{"formula": "Al₀.₆₇Sc₀.₃₃N with 8.33% cation-site La doping in the layered-hexagonal (h-BN-type) phase, layers held planar", "case": "epitaxially strained to the (0001) plane of the wurtzite phase at +3% biaxial strain, single Al₂₈Sc₁₆La₄N₄₈ SQS", "xc": "HSE06 on r²SCAN+rVV10 geometries", "remark": "not checked against measurements", "energy relative to the wz film [meV per formula unit]": 145.7}
{"formula": "GaN with 16.7% cation-site Gd doping in the layered-hexagonal (h-BN-type) phase, layers held planar", "case": "epitaxially strained to the (0001) plane of the wurtzite phase at +1% biaxial strain, single Ga₄₀Gd₈N₄₈ SQS", "xc": "DFT-PBEsol", "remark": "not checked against measurements", "energy relative to the wz film [meV per formula unit]": 390.7}
{"formula": "AlN in the layered hexagonal phase, with the layers constrained to be flat", "case": "epitaxially strained to the (0001) plane of the wurtzite phase at -2% biaxial strain", "xc": "DFT-PBEsol", "remark": "not checked against measurements", "energy relative to the wz film [meV per formula unit]": 567.5}
{"formula": "AlN with 4.17% cation-site B doping in the layered-hexagonal (h-BN-type) phase, layers held planar", "case": "epitaxially strained to the (0001) plane of the wurtzite phase at +2% biaxial strain, single Al₄₆B₂N₄₈ SQS", "xc": "DFT-PBEsol", "remark": "not checked against measurements", "energy relative to the wz film [meV per formula unit]": 264.8}
{"formula": "layered hexagonal (held flat) GaN with B on 8.33% of the cation sites", "case": "clamped to the wurtzite phase's (0001) plane at 0% biaxial strain, one quasi-random Ga44B4N48 cell", "xc": "DFT-PBEsol", "remark": "not checked against measurements", "energy relative to the wz film [meV per formula unit]": 468.7}
{"formula": "layered hexagonal (held flat) Al0.67Sc0.33N with B on 16.7% of the cation sites", "case": "clamped to the wurtzite phase's (0001) plane at 0% biaxial strain, one quasi-random Al24Sc16B8N48 cell", "xc": "DFT-PBEsol", "remark": "not checked against measurements", "energy relative to the wz film [meV per formula unit]": 192.6}
{"formula": "layered hexagonal (held flat) AlN with In on 8.33% of the cation sites", "case": "clamped to the wurtzite phase's (0001) plane at +2% biaxial strain, one quasi-random Al44In4N48 cell", "xc": "DFT (LDA)", "remark": "not checked against measurements", "energy relative to the wz film [meV per formula unit]": 300.0}
{"formula": "Al₀.₇₅Sc₀.₂₅N with 8.33% cation-site Ga doping in the layered-hexagonal (h-BN-type) phase, layers held planar", "case": "epitaxially strained to the (0001) plane of the wurtzite phase at -1% biaxial strain, single Al₃₂Sc₁₂Ga₄N₄₈ SQS", "xc": "DFT-r2SCAN", "remark": "not checked against measurements", "energy relative to the wz film [meV per formula unit]": 388.5}
{"formula": "layered hexagonal (held flat) GaN with B on 4.17% of the cation sites", "case": "clamped to the wurtzite phase's (0001) plane at +2% biaxial strain, one quasi-random Ga46B2N48 cell", "xc": "DFT (LDA)", "remark": "not checked against measurements", "energy relative to the wz film [meV per formula unit]": 460.7}
{"formula": "(Zn, Si) co-doped layered hexagonal AlN with 8.33% Zn and 8.33% Si on the cation sites, layers held flat", "case": "epitaxially strained to the (0001) plane of the wurtzite phase at +3% biaxial strain, single Al₄₀Zn₄Si₄N₄₈ SQS", "xc": "DFT (LDA)", "remark": "not checked against measurements", "energy relative to the wz film [meV per formula unit]": 216.3}
{"formula": "(Ca, Si) co-doped layered hexagonal AlN with 8.33% Ca and 8.33% Si on the cation sites, layers held flat", "case": "epitaxially strained to the (0001) plane of the wurtzite phase at +3% biaxial strain, single Al₄₀Ca₄Si₄N₄₈ SQS", "xc": "r²SCAN+rVV10", "remark": "not checked against measurements", "energy relative to the wz film [meV per formula unit]": 253.9}
{"formula": "layered hexagonal (held flat) GaN with Sc on 33.3% of the cation sites", "case": "clamped to the wurtzite phase's (0001) plane at -1% biaxial strain, one quasi-random Ga32Sc16N48 cell", "xc": "DFT-PBEsol", "remark": "not checked against measurements", "energy relative to the wz film [meV per formula unit]": 359.6}